Simulation summary

Compound  Symmetry  Case  Method  Remark  Result
amorphous mixed oxide of indium, gallium and zinc in the atomic proportions 5:1:3  -  In atom (bonded to 5 O at 2.03 to 2.22 Å), defect-free, quenched sample 2  LAK on r²SCAN geometries  such values missed their lab check, which had only other elements; a learned potential made the glass  C_Q(¹¹⁵In) -212 MHz
charge-compensated Al/Sc co-doped polar orthorhombic ZrO2 (Pca2_1) with Al on 3.12% and Sc on 3.12% of cation sites and vacancies on 1.56% of O sites  -  stress-free, one quasi-random Zr30AlScO63 cell, uniform polarization reversal with oxygen crossing the cation planes, through Pbcm  DFT-LDA  the same calculation in r2SCAN+rVV10 missed its lab check; real films switch at far lower fields  Ec,int from the path's maximum slope, forward direction 14.8 MV/cm; theoretical intrinsic coercivity from the steepest slope of the polarization-reversal path, backward 14.6 MV/cm
decomposition of surface-bound SiCl2 to surface-bound SiCl and Cl on Ru(0001) with 15.7 coadsorbed Si atoms per nm²  -  1.02 nm² cell  harmonic transition-state theory on r²SCAN+rVV10//rev-vdW-DF2  the same calculation in rev-vdW-DF2 missed its lab check on clean surfaces' barriers; the layer is metastable  log10 of the forward rate coefficient in s⁻¹ at 200 °C 10.5; log10 of the forward rate coefficient in s⁻¹ at 300 °C 10.8; log10 of the forward rate coefficient in s⁻¹ at 400 °C 11.0; lg(k_rev/s⁻¹) at 300 °C, site-normalised, unit coverages 6.8; log10 γ at 300 °C, γ = reaction probability per gas-surface collision 0.0
beta-Ga2O3  -  point defect V_{O}, charge +1, spin 1/2, on the O site with 3 Ga at a mean 1.91 Å, about Cs symmetry, nucleus: O with 4 Ga at 1.92 to 2.09 Å, 4.23 Å from the atom with the most spin  HSE06 hybrid DFT  this charge is never the stable one  ¹⁷O principal hyperfine coupling constant (smallest in magnitude) -21.5 MHz; ¹⁷O A-tensor eigenvalue of intermediate magnitude -21.9 MHz; largest-magnitude principal value of the ¹⁷O hyperfine tensor -29.0 MHz; core-polarisation term of the isotropic ¹⁷O HFCC 1.34 MHz
monoclinic ZrO2  P21/c  Cr on Zr's site  DD-RSH-CAM  -  d_min(Cr–O), q = +2 1.59 Å; off-centre displacement of the Cr atom at charge +2 0.27 Å; d_min(Cr–O), q = +1 1.59 Å; off-centre displacement of the Cr atom at charge +1 0.29 Å; d_min(Cr–O), q = 0 1.79 Å; off-centre displacement of the Cr atom at charge 0 0.29 Å
monoclinic HfO2  P21/c  C on O's site next to interstitial H, charge 0, spin 1/2, on the O site with 3 Hf at a mean 2.08 Å, about C1 symmetry, nucleus: Hf with 6 O at 2.08 to 2.21 Å, 1 C at 2.18 Å and 1 H at 2.24 Å, 2.18 Å from the atom with the most spin  PBEsol on HSE06 geometries  this charge is never the stable one; the isotropic part lacks core polarization  Hf-177 isotropic HFCC 22.1 MHz; ¹⁷⁷Hf dipolar HFC A_dip (A∥ = A_iso + 2A_dip) 3.51 MHz
gas-phase reaction InF3 + H2S → InF2(SH) + HF  -  -  transition-state theory on ωB97M-V//PBE0-D3(BJ)  not checked against measurements; the saddle lies below the separated products; the reactants first form a complex; the barrier from the reactants' complex may be much higher; at the collision or kT/h limit  log10 of the effective first-order rate constant in s⁻¹ for 100 Pa of coreactant at 400 °C 6.8
Mg–Br pair (neutral atoms, isolated)  -  lowest electronic state found, head-on collision, by centre-of-mass energy  scalar-relativistic MP2  not checked against measurements  minimum interatomic separation R_min in a collision at 3000 eV 0.3121 Å
Li2CuAs  P63/mmc  r2SCAN structure  LAK + Boltzmann transport with a constant relaxation time  the same calculation in r2SCAN missed its lab check on Hall coefficients for a constant mean free path; so anisotropic that a polycrystal's value can lie far from the mean  ordinary RH (B ∥ a, B → 0, 295 K) -60.7 ×10⁻¹⁰ m³/C; initial slope dρ_H/dB of the ordinary Hall resistivity at 295 K for B ∥ c (negative if electron-like) 26.2 ×10⁻¹⁰ m³/C; 295 K ordinary Hall coeff. (low field, avg. over directions, − for electrons, + for holes) -31.8 ×10⁻¹⁰ m³/C
bare Ge(100), with buckled dimers (p(2×2))  -  recoil ejection of Ge from the surface, kick along the outward normal to the Ge atom, which has 4 Ge-Ge bonds to the surface and lies 1.62 Å below the highest atom, 1.28 nm² cell at 0 K, one trajectory after a recoil of 9.06 eV  r²SCAN molecular dynamics  -  spin moment inside the atomic spheres of the germanium at 102.8 fs 0.33 μB; spin moment inside the atomic spheres of the germanium at 125.41 fs 0.54 μB; spin moment inside the atomic spheres of the germanium at 152.13 fs 0.68 μB; spin moment inside the atomic spheres of the germanium at 189.4 fs 0.72 μB; spin moment inside the atomic spheres of the germanium at 237.26 fs 0.74 μB
SiO2/Si(110) interface  -  O atom (bonded to 2 Si at 1.61 Å with an angle of 152°; 2.2 Å from the defect's centre; 2.2 Å into the amorphous SiO2 from the interface) at an O vacancy (charge 0; 0.2 Å into the amorphous SiO2 from the interface) in a stack  HSE06 hybrid DFT  one small model of the interface  IAO partial charge on O in the ground state -0.91 e
amorphous mixed oxide of indium, gallium and zinc in the atomic proportions 2:2:1  -  O atom (bonded to 2 In and 2 Zn; 3.36 Å from the defect) at interstitial H (charge +1; as a hydroxyl; nearest metals Ga at 2.5 Å, Zn at 2.6 Å, In at 2.8 Å, In at 2.8 Å and In at 3.0 Å)  r2SCAN meta-GGA  not checked against measurements; a learned potential made the glass; without the cell's charged background, about 0.2 eV higher per unit of positive charge; with the core hole its sign may differ  O 1s binding energy shift without final-state effects, relative to the O average in the defect-free film -0.51 eV; defect-induced initial-state shift in the O 1s binding energy of the same atom 0.00 eV
amorphous mixed oxide of indium, gallium and zinc in the atomic proportions 1:3:2  -  O atom (bonded to 1 Ga and 2 Zn at 1.80 to 1.97 Å), defect-free, quenched sample 2  LAK on r²SCAN geometries  such values missed their lab check; a learned potential made the glass; the sign means little, as η is near 1  C_Q (e²qQ/h) of ¹⁷O -4.05 MHz
splitting of surface-bound TiCl3 into adsorbed TiCl2 and one chlorine adatom on the silicon-terminated (111) face of C54-structure TiSi2 precovered with 13.2 extra silicon atoms per square nanometer  -  1.36 nm² cell  optB88-vdW//rev-vdW-DF2  the same calculation in rev-vdW-DF2 missed its lab check on clean surfaces' barriers; the surface itself rearranges; an adsorbed state may be short-lived; the search may have missed a lower arrangement of the layer  reverse reaction barrier with respect to separately adsorbed products 0.83 eV
Cl segregant at the N-terminated Mo(110)/WC-type TaN(0001) coincidence interface  -  one solute atom per 1.05 nm², matched at 15:14 surface cells, rotated by 0.4°, TaN strained by 1.4% and -0.7%  DFT (PBEsol)  the same calculation in r2SCAN missed its lab check; an idealized interface, with no sites tried inside the TaN; the fracture surfaces are metastable  Rice-Wang ΔW_sep per solute, solute retained on the cleaved TaN surface (< 0 embrittling) -5.04 eV
Y,F-codoped polar orthorhombic ZrO2 (Pca2₁) with Y on 12.5% of cation sites and F on 6.25% of anion sites  -  stress-free, one quasi-random Zr28Y4O60F4 cell, uniform polarization reversal through the tetragonal structure  HSE06 on r²SCAN+rVV10 geometries  not checked against measurements; the tetragonal structure is distorted  ferroelectric switching barrier 44.0 meV per formula unit
Ni substitution for Al at the (101)[010] symmetric tilt GB in CuAl2 (θ phase)  -  one solute atom per 0.92 nm²  DFT (PBEsol)  not checked against measurements; a lower structure of the clean boundary exists  min E_seg vs. substitutional solute in bulk CuAl2 (E_seg < 0: segregation favored) -0.87 eV
interstitial H in a-InGaZnO4 at a reduced density of 5.53 g/cm³  -  charge -1, as a hydroxyl whose O is bonded to Ga at 1.87 Å, In at 2.24 Å, with the next O 1.6 Å from H  r2SCAN meta-GGA  a learned potential made the glass; this method's wavenumbers just missed their lab check  harmonic O–H stretch wavenumber 2703 cm⁻¹; oxygen–hydrogen bond length 1.019 Å; net atomic charge of H from Bader analysis 0.62 e
wz-AlN with a cation-site Er concentration of 16.7%  -  stress-free, one quasi-random Al40Er8N48 cell  DFT (PBEsol)  the same calculation in r2SCAN+rVV10 missed its lab check  piezoelectric coupling coefficient kt^2 11.4 %
amorphous In-Zn mixed oxide with a molar In-to-Zn ratio of 1:3  -  O atom (bonded to 4 Zn; 3.88 Å from the defect) at interstitial H (charge -1; as H on metal; nearest metals Zn at 1.6 Å, Zn at 1.9 Å, In at 2.9 Å, Zn at 3.0 Å and Zn at 3.0 Å)  r2SCAN meta-GGA  such values missed their lab check; a learned potential made the glass; usually not the lowest form at this charge  C_Q (e²qQ/h) of ¹⁷O 2.77 MHz; EFG tensor asymmetry 0.83
HCO adsorbed on Ir(111) with a precoverage of 5.8 CH nm⁻²  -  1.03 nm² cell  rev-vdW-DF2  -  shortest C-Ir distance (adsorbate C, surface Ir) 2.13 Å; shortest O-Ir distance (adsorbate O, surface Ir) 2.11 Å; C–H bond length in the adsorbate 1.10 Å; C–O bond length in the adsorbate 1.31 Å
Re  P6_3/mmc  Co impurity  r2SCAN meta-GGA  this method missed its lab check on differences between solutes  equilibrium Ea for diffusion via vacancies, from the ground-state site 4.94 eV
dissociative ionization of gaseous V(O)H3 into V(O)H2 + H⁺ + 2 e⁻ by electron impact  -  -  PBE0-D3(BJ)//ωB97X-D3(BJ)  not checked against measurements  0 K thermochemical threshold energy 15.59 eV
LiTaO3  R3c  LiNbO3-type structure, in tension along [10-1-1], other stresses relaxed  r2SCAN meta-GGA  -  frequency of the softest non-translational phonon mode in a small supercell under 7.5% tensile strain (negative values denote imaginary modes) 2.46 THz
W segregated to the coincidence interface between Mo(110) and Ti(0001)  -  one solute atom per 1.05 nm², matched at 15:14 surface cells, rotated by 0.4°, Ti strained by 1.4% and -0.6%  r2SCAN meta-GGA  not checked against measurements; an idealized interface, with no sites tried inside the Ti; the partner has distorted; a lower, rearranged form isn't counted; the host has moments that may be an artifact  FS segregation energy on the Ti side of the fracture (reference: substitutional solute in bulk Mo, negative = bound) 2.58 eV
Mn–Se pair (neutral atoms, isolated)  -  lowest electronic state found, spin-unrestricted  scalar-relativistic r²SCAN  -  excess of α over β electrons at an interatomic distance of 0.25 Å 1; excess of α over β electrons at an interatomic distance of 0.3 Å 3; excess of α over β electrons at an interatomic distance of 0.35 Å 1; excess of α over β electrons at an interatomic distance of 0.4 Å 1; excess of α over β electrons at an interatomic distance of 0.45 Å 1; excess of α over β electrons at an interatomic distance of 0.5 Å 1
dissociative electron attachment to gas-phase CFClI yielding Cl⁻ and CFI  -  -  PBE0-D3(BJ)//ωB97X-D3(BJ)  not checked against measurements  0 K thermochemical threshold energy -0.56 eV
Ag  Fm-3m  -  PBEsol on rescaled r²SCAN geometries  not checked against measurements  ballistic conductance per cross-sectional area of the bulk crystal for [1-21] transport at 300 K 0.886 ×10¹⁵ S/m²
CH4 adsorbed on Rh(111) with a precoverage of 4.0 CHC nm⁻²  -  1.01 nm² cell  RPBE//rev-vdW-DF2  the same calculation in rev-vdW-DF2 missed its lab check on clean surfaces; the surface itself rearranges  adsorption energy E_ads (negative = bound) 0.07 eV; weakening of adsorption relative to the clean surface (positive if weaker) -0.04 eV
gaseous GeCl2(OH)2  -  -  PBE0-D3(BJ)  -  R(Ge-Cl), central atom-ligand 2.129 Å; R(Ge-O), central atom-ligand 1.737 Å; IAO atomic charge at the Ge centre 1.39 e; Bader charge of the central Ge atom 2.26 e
fcc Cu(111) / 3 atomic planes of N-terminated rock-salt TiN(111) / hcp Ru(0001) junction  -  listed from the bottom up, matched at 13:9:12 surface cells, strained by up to 2.5%, each crystal's close-packed rows turned from the last one's by 14° then 30°  r2SCAN meta-GGA  this method missed its lab check; an idealized interface  work of adhesion of the interface between the lower Cu and the TiN layer 2.26 J/m2; work of adhesion per unit area of the upper Ru to the TiN 5.15 J/m2
surface formed by adsorbing HF on bare GaAs(110) at an areal density of 6.7 nm⁻²  -  removal of one surface atom as GaF(g), 1.35 nm² cell  rev-vdW-DF2//r²SCAN+rVV10  not checked against measurements; an upper bound  removal energy of the most easily removed site found, with surface species providing any ligands 2.32 eV